Computed values

HSE06 + spin-orbit coupling run on KMgSb (P4/nmm), electrons finished: maximum PF/τ at 300 K with a Seebeck coefficient of at least 100 μV/K in magnitude = 3.5 ×10¹⁰ W/(m K² s), maximum PF/τ at 600 K with a Seebeck coefficient of at least 100 μV/K in magnitude = 20 ×10¹⁰ W/(m K² s)